{"formula": "CuNi2Ti", "sg": "P4/mmm", "xc": "r²SCAN", "density of states within about 0.4 eV of the Fermi energy [states/eV per atom]": 0.467}
{"formula": "CoPtZn2", "sg": "P4/mmm", "case": "neutral vacancy on the Pt sublattice (V_Pt), 32-atom host supercell", "xc": "r²SCAN", "density of states within about 0.4 eV of the Fermi energy [states/eV per atom]": 0.300, "spin polarization around the Fermi energy [%]": -13.35, "total magnetization of the cell [Bohr magnetons]": 12.1, "maximum local spin moment [Bohr magnetons]": 1.712}
{"formula": "B4CoFe7", "sg": "Amm2", "case": "Mn on the Fe site (Mn_Fe) (site 2 of 5), 1/21 substitution", "xc": "HSE", "density of states within about 0.4 eV of the Fermi energy [states/eV per atom]": 0.300, "spin polarization around the Fermi energy [%]": -19.49, "total magnetization of the cell [Bohr magnetons]": 63.1, "maximum local spin moment [Bohr magnetons]": 3.422}
{"formula": "Ni2Ti", "sg": "P6_3/mmc", "xc": "GGA-PBEsol", "density of states within about 0.4 eV of the Fermi energy [states/eV per atom]": 1.351}
{"formula": "Sc6InGa5", "sg": "Immm", "case": "neutral Sc-on-Ga antisite (site 2 of 3), 24-atom cell", "xc": "GGA-PBEsol", "density of states within about 0.4 eV of the Fermi energy [states/eV per atom]": 0.762}
{"formula": "Fe7Ir", "sg": "I4/mmm", "case": "neutral Fe vacancy (site 1 of 3), 32-atom cell", "xc": "r²SCAN", "density of states within about 0.4 eV of the Fermi energy [states/eV per atom]": 0.662, "spin polarization around the Fermi energy [%]": -52.53, "total magnetization of the cell [Bohr magnetons]": 78.14, "maximum local spin moment [Bohr magnetons]": 2.970}
{"formula": "Fe2MnTi3", "sg": "P4/mmm", "case": "Mg on the Mn site (Mg_Mn), 1/4 substitution", "xc": "r²SCAN", "remark": "doubtful", "density of states within about 0.4 eV of the Fermi energy [states/eV per atom]": 0.830, "spin polarization around the Fermi energy [%]": -27.05, "total magnetization of the cell [Bohr magnetons]": 7.487, "maximum local spin moment [Bohr magnetons]": 3.200}
{"formula": "Au2Ti", "sg": "I4/mmm", "xc": "r²SCAN", "density of states within about 0.4 eV of the Fermi energy [states/eV per atom]": 0.509, "spin polarization around the Fermi energy [%]": 42.40, "maximum local spin moment [Bohr magnetons]": 0.488}
{"formula": "AuH3Ti3", "sg": "Pm-3n", "case": "neutral vacancy on the Au sublattice (V_Au), 28-atom host supercell", "xc": "r²SCAN+SOC", "density of states within about 0.4 eV of the Fermi energy [states/eV per atom]": 0.648}
{"formula": "LaMg2Si2", "sg": "I4/mmm", "case": "As on the Si site (As_Si), 4.17% As substitution", "xc": "SG4", "density of states within about 0.4 eV of the Fermi energy [states/eV per atom]": 0.425}
{"formula": "Cu4In2MnTi", "sg": "P4/mmm", "case": "vanadium on the Mn site, 1/4 substitution", "xc": "GGA-PBEsol", "density of states within about 0.4 eV of the Fermi energy [states/eV per atom]": 0.473, "spin polarization around the Fermi energy [%]": 16.78, "total magnetization of the cell [Bohr magnetons]": 13.84, "maximum local spin moment [Bohr magnetons]": 3.719}
{"formula": "Cl2Sb5Se18Y25", "sg": "P1", "case": "mid pair", "xc": "LDA", "density of states within about 0.4 eV of the Fermi energy [states/eV per atom]": 0.505}
{"formula": "CrPd5Te", "sg": "P4/mmm", "case": "neutral vacancy on the Te sublattice (V_Te), 28-atom host supercell", "xc": "TASK", "remark": "not the ground state", "density of states within about 0.4 eV of the Fermi energy [states/eV per atom]": 0.852, "spin polarization around the Fermi energy [%]": 49.84, "total magnetization of the cell [Bohr magnetons]": 15.45, "maximum local spin moment [Bohr magnetons]": 3.874}
{"formula": "ordered Mg0.625Zn0.375", "sg": "P6_3/mcm", "case": "Sn on the Zn site (Sn_Zn), 1/12 substitution", "xc": "TM", "density of states within about 0.4 eV of the Fermi energy [states/eV per atom]": 0.376}
{"formula": "AgAu4Pt", "sg": "Cmc2_1", "case": "neutral antisite Ag on the Au sublattice (Ag_Au) (next to 3 Ag, 7 Au and 2 Pt), 36-atom host supercell", "xc": "HSE", "density of states within about 0.4 eV of the Fermi energy [states/eV per atom]": 0.277}
{"formula": "Al2Cu2IrPdTi2", "sg": "P-4m2", "case": "Fe on the Pd site (Fe_Pd), 1/4 substitution", "xc": "GGA-PBEsol", "density of states within about 0.4 eV of the Fermi energy [states/eV per atom]": 0.595}
{"formula": "Cu4Ga3PtY2", "sg": "P-4m2", "xc": "HSE12s", "density of states within about 0.4 eV of the Fermi energy [states/eV per atom]": 0.429}
{"formula": "Zr6AlTe2", "sg": "P31m", "case": "Br substituting for Te, 1 in 6", "xc": "r²SCAN+SOC", "density of states within about 0.4 eV of the Fermi energy [states/eV per atom]": 0.740}
{"formula": "Al4La2Pd3Pt", "sg": "P-4m2", "case": "Si on the Al site (Si_Al) (site 2 of 3), 1/16 substitution", "xc": "r²SCAN", "density of states within about 0.4 eV of the Fermi energy [states/eV per atom]": 0.657}
{"formula": "MgTiFe4", "sg": "F-43m", "case": "Zr substituting for Ti, 1 in 4", "xc": "r²SCAN+rVV10", "remark": "doubtful", "density of states within about 0.4 eV of the Fermi energy [states/eV per atom]": 0.777, "spin polarization around the Fermi energy [%]": -49.21, "total magnetization of the cell [Bohr magnetons]": 30.54, "maximum local spin moment [Bohr magnetons]": 2.506}
{"formula": "Y10In3Te3", "sg": "P-62m", "case": "neutral In-on-Y antisite (next to 2 In, 3 Te and 10 Y), 32-atom cell", "xc": "SG4", "density of states within about 0.4 eV of the Fermi energy [states/eV per atom]": 0.785}
{"formula": "PtS4Ti", "sg": "P-3m1", "case": "Rh on the Pt site (Rh_Pt), 1/6 substitution", "xc": "rVV10", "density of states within about 0.4 eV of the Fermi energy [states/eV per atom]": 0.333}
{"formula": "BaGe4Pd6", "sg": "P-6m2", "case": "Zn on the Ge site (Zn_Ge) (9-fold site), 1/12 substitution", "xc": "SG4", "density of states within about 0.4 eV of the Fermi energy [states/eV per atom]": 0.416}
{"formula": "La4PoTe3", "sg": "Pm-3m", "case": "Bi substituting for Po, 1 in 4", "xc": "vdW-DF2", "density of states within about 0.4 eV of the Fermi energy [states/eV per atom]": 1.011}